* MgSn3Se4 [Pm-3m, #221]: MACE-MPA-0 (machine-learned potential) (remark: doubtful: the cell and its end members may not have kept one structure) energy of mixing from SnSe and MgSe in the Fm-3m structure 57.36 meV/atom